Computed values

Crystal & Space group & Case & Functional & Remark & Result \\
\hline
RbNaGe$_{2}$H$_{6}$ & Pm & - & DFT-HSE06 & - & calculated direct band gap 2.997 eV \\
GdOF (gadolinium oxide fluoride) & P4/nmm & - & DFT-PBEsol & - & volume per atom 12 Å³ per atom \\
GeSi$_{3}$ & I-42d & -3% uniaxial strain along [100] & DFT (LDA) & doubtful: the gap is so narrow that the bands may be crossed or inverted & calculated direct band gap 0.466 eV \\
TlCdInCl6 & P312 & - & DFT-PBEsol & - & incompressibility 20 GPa \\